Calculated properties

Calculations on Rh-site Co (Co_Rh) (site 1 of 3) in Sr2Rh4CuSb3 (C222) (substituted fraction x = 1/12) with DFT (r2SCAN) yield a DOS near EF (about ±0.4 eV) of 0.600 states/eV per atom, a spin polarisation near the Fermi level of 3.33 %, a cell spin magnetic moment of 1.88 μ_B and a maximum site-projected spin moment of 1.489 μ_B.
Calculations on Ge-site As (As_Ge) (next to 1 Ge, 3 Rh and 5 Y) in Y3RhGe3 (P-1) (substituted fraction x = 1/12) with HSE12s yield a DOS near EF (about ±0.4 eV) of 0.429 states/eV per atom.
With rMS-RPBEl, we obtain for a neutral Sc vacancy (V_Sc) (site 2 of 2) in Sc3Pd12Sn (P4/mmm) (32 atoms per supercell) a DOS near EF (about ±0.4 eV) of 0.754 states/eV per atom.
With DFT (r2SCAN), we obtain for Se-site P (P_Se) (next to 1 Ga and 3 V) in V3CoGaSe8 (R3m) (substituted fraction x = 1/16) (remark: doubtful: the average over energy may be far from the value at the Fermi level itself, and can even change the other way) a DOS near EF (about ±0.4 eV) of 0.260 states/eV per atom and a spin polarisation near the Fermi level of 64.36 %.
Calculations on Bi-site Pb (Pb_Bi) (5-fold site) in Ba2SrPd4Bi3 (C222) (substituted fraction x = 1/9) with hybrid DFT (HSE06) yield a DOS near EF (about ±0.4 eV) of 0.368 states/eV per atom.
With r2SCAN+rVV10, we obtain for B-site Se (Se_B) in Co20Al3B6 (Fm-3m) (substituted fraction x = 1/6) a DOS near EF (about ±0.4 eV) of 0.821 states/eV per atom, a spin polarisation near the Fermi level of -53.60 % and a maximum site-projected spin moment of 1.635 μ_B.
Calculations on Sr2SnBiO6 (Fm-3m) with hybrid DFT (HSE06) yield a DOS near EF (about ±0.4 eV) of 0.094 states/eV per atom.
With DFT (LDA), we obtain for a neutral Mo vacancy in ZrWMo2S8 (P-6m2) (36-atom cell) a DOS near EF (about ±0.4 eV) of 0.189 states/eV per atom.
Calculations on Ga3AlN3As (Pm) with DFT (PBEsol) yield a DOS near EF (about ±0.4 eV) of 0.057 states/eV per atom.
With HSE12, we obtain for Ba4Ag2Ga (R-3m) a DOS near EF (about ±0.4 eV) of 0.587 states/eV per atom.
With DFT (r2SCAN), we obtain for a neutral Al vacancy (V_Al) (site 1 of 3) in Y2RhAl8 (P4/mmm) (33 atoms per supercell) a DOS near EF (about ±0.4 eV) of 0.288 states/eV per atom.
Calculations on a neutral Ni vacancy in NbNiSi (Imma) (36-atom cell) with r2SCAN+rVV10 yield a DOS near EF (about ±0.4 eV) of 0.638 states/eV per atom.
With DFT (PBEsol), we obtain for S-site Cl (Cl_S) in V5S4 (I4/m) (substituted fraction x = 1/12) a DOS near EF (about ±0.4 eV) of 0.632 states/eV per atom.
With DFT (LDA), we obtain for a neutral C vacancy (V_C) (4-fold site) in GeSi4C4Sn (Cm) (30 atoms per supercell) a DOS near EF (about ±0.4 eV) of 0.156 states/eV per atom.
Calculations on W substituting for Mo (next to 8 Ta) in Ta5Mo4 (P-3m1) (1 in 16) with r2SCAN+SOC yield a DOS near EF (about ±0.4 eV) of 0.793 states/eV per atom.
With hybrid DFT (HSE06), we obtain for Pd-site Cd (Cd_Pd) (site 2 of 3) in Zr3Pd5 (P4/mmm) (substituted fraction x = 1/20) a DOS near EF (about ±0.4 eV) of 0.428 states/eV per atom.
With DFT (r2SCAN), we obtain for Nb-site vanadium in A15 Nb3Au (with 8.33% vanadium) a DOS near EF (about ±0.4 eV) of 1.044 states/eV per atom, a spin polarisation near the Fermi level of 8.84 %, a cell spin magnetic moment of 3.818 μ_B and a maximum site-projected spin moment of 1.621 μ_B.
With BEEF-vdW, we obtain for S-site C (C_S) in Cu3AsS4 (P-43m) (substituted fraction x = 1/16) a DOS near EF (about ±0.4 eV) of 0.419 states/eV per atom.
Calculations on a neutral Rh vacancy (V_Rh) in Fe4Rh4Ni5 (P-1) (26 atoms per supercell) with DFT (PBEsol) yield a DOS near EF (about ±0.4 eV) of 1.150 states/eV per atom, a spin polarisation near the Fermi level of -20.62 %, a cell spin magnetic moment of 32.16 μ_B and a maximum site-projected spin moment of 2.894 μ_B.
Calculations on a neutral Ba vacancy (V_Ba) in BaPt2Sb2 (C2/m) (40 atoms per supercell) with DFT (PBEsol) yield a DOS near EF (about ±0.4 eV) of 0.507 states/eV per atom.
With optB88-vdW, we obtain for neutral As on the Sc site (As_Sc) in ScAsTe (P4/nmm) (24 atoms per supercell) (remark: doubtful) a DOS near EF (about ±0.4 eV) of 0.303 states/eV per atom.
Calculations on a neutral Al vacancy (next to 11 Al and 1 Ni) in NiAl8 (I4/mmm) (27-atom cell) with hybrid DFT (HSE06) yield a DOS near EF (about ±0.4 eV) of 0.381 states/eV per atom.
With DFT (r2SCAN), we obtain for a neutral Ni-on-Al antisite (next to 2 Al, 8 Cu and 2 Ti) in TiNiCu4Al2 (Pmmm) (32-atom cell) a DOS near EF (about ±0.4 eV) of 0.582 states/eV per atom.
With DFT (LDA), we obtain for NbMoSiGe3 (Amm2) a DOS near EF (about ±0.4 eV) of 0.313 states/eV per atom.
With DFT (PBEsol), we obtain for neutral Mg on the Sn site (Mg_Sn) in MgAu2Sn (P4/mmm) (32 atoms per supercell) a DOS near EF (about ±0.4 eV) of 0.319 states/eV per atom.
With HISS, we obtain for UCu2As2 (P-3m1) a DOS near EF (about ±0.4 eV) of 0.097 states/eV per atom, a spin polarisation near the Fermi level of 83.12 % and a maximum site-projected spin moment of 1.895 μ_B.
With vdW-DF-C09, we obtain for a neutral C interstitial defect (C_i) in LaAuAs (P3m1) (27 atoms per supercell) a DOS near EF (about ±0.4 eV) of 0.452 states/eV per atom.
With hybrid DFT (HSE06), we obtain for a neutral Co vacancy (next to 10 Co and 2 Pt) in Co8Pt (I4/mmm) (27-atom cell) (remark: doubtful: the cells may be in different spin or electronic states, so their differences needn't come from the stated change) a DOS near EF (about ±0.4 eV) of 0.288 states/eV per atom, a spin polarisation near the Fermi level of -34.33 %, a cell spin magnetic moment of 46.33 μ_B and a maximum site-projected spin moment of 2.240 μ_B.
With DFT (LDA), we obtain for Ga8N3P3Sb2 (Cm) a DOS near EF (about ±0.4 eV) of 0.107 states/eV per atom.
Calculations on Co-site Pd (Pd_Co) in Mn6IrCo (P-6m2) (substituted fraction x = 1/6) with DFT (PBEsol) yield a DOS near EF (about ±0.4 eV) of 1.068 states/eV per atom.
Calculations on Pt5Zn6 (Immm) with optB88-vdW yield a DOS near EF (about ±0.4 eV) of 0.240 states/eV per atom.
Calculations on P substituting for Ni in LaNiO3 (R-3c) (1 in 8) with DFT (r2SCAN) yield a DOS near EF (about ±0.4 eV) of 0.063 states/eV per atom, a spin polarisation near the Fermi level of 90.56 %, a cell spin magnetic moment of 9 μ_B and a maximum site-projected spin moment of 1.305 μ_B.